Calculated properties

LAK ΔSCF on r²SCAN geometries gives the nearest metal to an H on metal at an O vacancy holding two H (charge 0) in amorphous InGaZnO4 of low density (5.24 g/cm³) (remark: not checked against measurements; a learned potential made the glass; most sites include a lasting rearrangement of the glass) a Zn 2p BE shift vs. the defect-free film's Zn mean (average of 5 Zn sites) of 0.05 eV, a ΔE_B(Zn 2p) relative to the Zn average in the defect-free film (minimum of 5 Zn sites) of -0.27 eV, a highest Zn 2p core-level shift among 5 Zn sites, relative to the mean Zn 2p binding energy of the defect-free film of 0.63 eV and a 1-standard-deviation spread of the Zn 2p XPS chemical shift over the 5 sites at which that atom is zinc of 0.36 eV.